Calculated properties

According to DFT (r2SCAN), NiSi15(CN2)8N16 in P1 has a ΔEf of -0.66 eV atom⁻¹.
According to hybrid DFT (HSE06), potassium plumbate (K2PbO3) in Cmc2_1 has a theoretical Eg of 2.74 eV.
At the r²SCAN, averaged at 300 K, over all directions level, CaSc2S4 in Pnma shows a mean hole effective mass mh* of 0.80 m_e.
According to DFT (r2SCAN), CaAsI in P2_1/m has a compression modulus of 21 GPa.
At the DFT (r2SCAN) level, the (110) surface of Co2VGa in Fm-3m shows a WF of 4.75 eV.
According to DFT (r2SCAN), the (01-11) facet of Ti2W in P-3m1 has an E_surf of 2.25 J/m².
At the RPBE level, Hf3CN2 in Immm shows a DFT-RPBE adsorption energy E_ads of H of -0.13 eV.
At the r²SCAN+rVV10 level, the (001) surface of Ti4ON4 in I4/m shows an E_surf of 1.56 J/m².